Simulation summary

We ran transition-state theory on rev-vdW-DF2//r2SCAN+rVV10 on the reaction O-[C6H15Si]* + HfCl4 → O-HfCl3* + [C6H15Si]Cl at a full inhibitor layer of butyl(dimethylamino)dimethylsilane (bound by SiMe2(nBu)(NMe2) + H* → SiC6H15* + C2H7N; 2.5 per nm²) on amorphous HfO₂ with 6.7 OH/nm² (1.19 nm² cell, gas at 10 Pa) (remark: not checked against measurements; one patch of a glass that a learned potential made; with estimated vibrations) and found that its base-10 logarithm of the per-site net rate in s⁻¹ at 150 °C, assuming no competing reactions is -22.2, its base-10 logarithm of the per-site net rate in s⁻¹ at 250 °C, assuming no competing reactions is -18.4 and its base-10 logarithm of the per-site net rate in s⁻¹ at 350 °C, assuming no competing reactions is -15.8.

We ran rev-vdW-DF2//r2SCAN+rVV10 on the reaction Ru(EtCp)2 → C14H17Ru* + H* (by C-H scission, on the surface's metal atoms; Ru(EtCp)2 = bis(ethylcyclopentadienyl)ruthenium) at a full inhibitor layer of aniline (bound by aniline → C6H6N* + ½ H2; 4.0 per nm²) on Ru(0001) with O adatoms occupying 25% of the hcp hollow sites in a (2×2) array (1.76 nm² cell) (remark: not checked against measurements) and found that its transition-state level, with the zero of energy at the separated reactants is 1.56 eV, its E_a from the adsorbed state is 2.16 eV, its increase in TS energy caused by the inhibitor, relative to the uninhibited surface, each at its best site is 2.38 eV and its ΔE, separated reactants → adsorbed products is 0.95 eV.

We ran r2SCAN+rVV10 on H2O adsorbed on a full inhibitor layer of isopropanol (bound by iPrOH → C3H7O* + ½ H2; 4.0 per nm²) on bare W(110) (1.48 nm² cell) (remark: includes a rearrangement of the surface) and found that its change in the cell's dipole moment on adsorption (positive if its positive end points outward) is 0.01 e Å, its adsorption-induced change in work function, ΔW is -0.01 eV, its zero-point correction to the adsorption energy, ΔE_ZPE is 0.09 eV and its ΔS_ads (harmonic, 250 °C, 1 bar) is -149 J/(mol K).

We ran transition-state theory on r2SCAN+rVV10 on the reaction HfCl4 → HfCl3* + Cl* at a full inhibitor layer of butylphosphonic acid (bound by BuPO3H2 → PC4H10O3* + H*; 2.8 per nm²) on (0001) surface of wurtzite CoO bearing 5.7 bridging OH groups per square nanometre, representing cobalt native oxide (1.40 nm² cell, gas at 10 Pa) (remark: not checked against measurements; a higher saddle may lie on the way; from a constrained structure, not a true saddle; other bonds change too; the product can fall back, so it assumes a further step that takes 1 s; with estimated vibrations) and found that its base-10 logarithm of the per-site net rate in s⁻¹ at 150 °C, assuming no competing reactions is 3.2, its base-10 logarithm of the per-site net rate in s⁻¹ at 250 °C, assuming no competing reactions is 2.7 and its base-10 logarithm of the per-site net rate in s⁻¹ at 350 °C, assuming no competing reactions is 0.5.